{"formula": "LiCu3", "sg": "I4/mmm", "case": "-1.5% equibiaxial strain in (110), other strain components zero", "xc": "DFT-PBEsol", "density of states within about 0.2 eV of the Fermi energy [states/eV per atom]": 0.305, "mean Fermi velocity ⟨v_F⟩ [10⁵ m/s]": 8.875}
{"formula": "Mn3Co3GaPb", "sg": "P4mm", "xc": "DFT-PBEsol", "density of states within about 0.2 eV of the Fermi energy [states/eV per atom]": 1.178, "maximum spin magnetic moment on a single atom [μB]": 2.896}
{"formula": "MnFePd6", "sg": "P4/mmm", "xc": "DFT-PBE", "density of states within about 0.2 eV of the Fermi energy [states/eV per atom]": 0.692, "spin polarization ratio near the Fermi energy [%]": -18.72, "maximum spin magnetic moment on a single atom [μB]": 3.726}
{"formula": "HfTaC2", "sg": "P4/mmm", "case": "under 15 GPa pressure", "xc": "DFT-PBEsol", "density of states within about 0.2 eV of the Fermi energy [states/eV per atom]": 0.264}
{"formula": "TaNbN", "sg": "P4/nmm", "case": "under biaxial strain of -1% in the (110) plane", "xc": "DFT-PBE", "density of states within about 0.2 eV of the Fermi energy [states/eV per atom]": 0.504}
{"formula": "YMg3Si2", "sg": "P6/mmm", "case": "under 1.5 GPa pressure", "xc": "DFT (r2SCAN)", "density of states within about 0.2 eV of the Fermi energy [states/eV per atom]": 0.416}
{"formula": "Mn6SnGeC2", "sg": "P4/mmm", "xc": "DFT-PBE", "density of states within about 0.2 eV of the Fermi energy [states/eV per atom]": 0.759, "spin polarization ratio near the Fermi energy [%]": -38.62, "maximum spin magnetic moment on a single atom [μB]": 1.272}
{"formula": "TiZr2NbSi4", "sg": "Pmmm", "xc": "optB86b-vdW", "density of states within about 0.2 eV of the Fermi energy [states/eV per atom]": 0.527}
{"formula": "Fe3NiP4", "sg": "Pm", "case": "uniaxial strain ∥ [100]: +3%", "xc": "PW91", "density of states within about 0.2 eV of the Fermi energy [states/eV per atom]": 0.453}
{"formula": "BiVN2F2", "sg": "Cmmm", "case": "[001]–[100] shear strain: +2.25%", "xc": "DFT-PBE", "density of states within about 0.2 eV of the Fermi energy [states/eV per atom]": 0.337, "spin polarization ratio near the Fermi energy [%]": 14.69, "maximum spin magnetic moment on a single atom [μB]": 1.096, "energy difference ΔE with respect to the unstrained lattice [meV per atom]": 1.502, "tangential stress [GPa]": 1.496}
{"formula": "InGaO2", "sg": "P4mm", "xc": "vdW-DF-C09", "remark": "doubtful: it relaxed to a cell whose proportions differ from the given one's by over 8%", "density of states within about 0.2 eV of the Fermi energy [states/eV per atom]": 0.463}
{"formula": "Zr2TaNbN4", "sg": "P-6m2", "case": "under biaxial strain of -0.75% in the (11-20) plane", "xc": "DFT-PBEsol", "density of states within about 0.2 eV of the Fermi energy [states/eV per atom]": 0.375, "energy difference ΔE with respect to the unstrained lattice [meV per atom]": 2.510, "average in-plane stress (σ_xx + σ_yy)/2 (tensile > 0) [GPa]": -4.782}
{"formula": "MoAl2", "sg": "Fm-3m", "xc": "DFT-PBEsol", "density of states within about 0.2 eV of the Fermi energy [states/eV per atom]": 1.141, "mean Fermi velocity ⟨v_F⟩ [10⁵ m/s]": 3.621, "spin polarization ratio near the Fermi energy [%]": -9.74, "maximum spin magnetic moment on a single atom [μB]": 0.575}
{"formula": "TaNb3C2N2", "sg": "Pmm2", "case": "under biaxial strain of +1.5% in the (001) plane", "xc": "BLYP", "density of states within about 0.2 eV of the Fermi energy [states/eV per atom]": 0.602, "energy difference ΔE with respect to the unstrained lattice [meV per atom]": 10.10, "average in-plane stress (σ_xx + σ_yy)/2 (tensile > 0) [GPa]": 8.866}
{"formula": "BC8 germanium", "case": "under biaxial strain of +1.5% in the (110) plane", "xc": "DFT-PBE", "density of states within about 0.2 eV of the Fermi energy [states/eV per atom]": 0.208, "energy difference ΔE with respect to the unstrained lattice [meV per atom]": 3.628, "average in-plane stress (σ_xx + σ_yy)/2 (tensile > 0) [GPa]": 1.676}
{"formula": "TaWSe2Te2", "sg": "P-6m2", "xc": "r²SCAN+rVV10", "density of states within about 0.2 eV of the Fermi energy [states/eV per atom]": 0.508}
{"formula": "AlSb (aluminum antimonide)", "sg": "Cmcm", "xc": "DFT (r2SCAN)", "density of states within about 0.2 eV of the Fermi energy [states/eV per atom]": 0.379, "E − E_ZB [meV per atom]": 273.6}
{"formula": "L11 PtCu", "sg": "R-3m", "xc": "DFT-PBEsol", "density of states within about 0.2 eV of the Fermi energy [states/eV per atom]": 0.413, "mean Fermi velocity ⟨v_F⟩ [10⁵ m/s]": 7.553, "isotropically averaged Drude plasma energy [eV]": 7.059, "ħω_p,ab [eV]": 7.906, "c-axis Drude plasma frequency [eV]": 4.946, "direction-averaged ρλ [10⁻¹⁶ Ω m²]": 8.116}
{"formula": "TiNbO4", "sg": "P-4m2", "case": "at 1.5 GPa", "xc": "DFT-PBEsol", "density of states within about 0.2 eV of the Fermi energy [states/eV per atom]": 0.705, "spin polarization ratio near the Fermi energy [%]": 83.88, "maximum spin magnetic moment on a single atom [μB]": 0.353}
{"formula": "Ag2HgBi", "sg": "F-43m", "xc": "revTPSS", "density of states within about 0.2 eV of the Fermi energy [states/eV per atom]": 0.581, "mean Fermi velocity ⟨v_F⟩ [10⁵ m/s]": 7.773}
{"formula": "AgCuIn4", "sg": "I422", "case": "+2% uniaxial strain along [001]", "xc": "DFT (r2SCAN)", "density of states within about 0.2 eV of the Fermi energy [states/eV per atom]": 0.381, "uniaxial stress σ (positive in tension) [GPa]": 0.502}
{"formula": "TaNb2N3", "sg": "Amm2", "case": "uniaxial strain ∥ [100]: +1.5%", "xc": "DFT-PBEsol", "density of states within about 0.2 eV of the Fermi energy [states/eV per atom]": 0.075, "energy difference ΔE with respect to the unstrained lattice [meV per atom]": 5.454, "uniaxial stress σ (positive in tension) [GPa]": 11.19}
{"formula": "LiCo2O4", "sg": "P2/m", "case": "+1.5% axial strain along [010] at fixed cross-section", "xc": "DFT-PBE", "remark": "doubtful", "density of states within about 0.2 eV of the Fermi energy [states/eV per atom]": 0.548, "energy difference ΔE with respect to the unstrained lattice [meV per atom]": 2.109}
{"formula": "TaMn3Zn4", "sg": "Cmmm", "case": "under biaxial strain of +1.5% in the (100) plane", "xc": "AM05", "density of states within about 0.2 eV of the Fermi energy [states/eV per atom]": 0.640, "spin polarization ratio near the Fermi energy [%]": -19.84, "maximum spin magnetic moment on a single atom [μB]": 2.956}